DFT results

At the r2SCAN with HSE06 band edges level, a substitutional P impurity at the Si site (P_Si) in KBaYSi2O7 (space group P21/c) (4e site at (0.33, 0.73, 0.38), most favorable growth conditions for the defect) shows a formation energy ΔEf with the Fermi level at the center of the bandgap of -0.12 eV.
At the r2SCAN+rVV10 with HSE06 band edges level, Cl on O's site in C2H10As2N2O4 (space group C2/c) (site 8f at 0.2 0.1 0.2, in equilibrium with the phases into which the crystal would decompose) shows a formation energy ΔEf with the Fermi level at the center of the bandgap of 1.90 eV.
According to r2SCAN with HSE06 band edges, a S vacancy defect (v_S) in CuNbS3 (space group Pnma) (4c site (0.42, 0.25, 0.67), most favorable growth conditions for this defect) (remark: further charges may be stable) has a formation energy ΔEf with the Fermi level at the center of the bandgap of 1.12 eV.
According to r2SCAN with HSE06 band edges, the H interstitial (H_i) in CoPSe (space group Pbca) (in the growth limit that most favours this defect) has a formation energy ΔEf with the Fermi level at the center of the bandgap of 1.68 eV.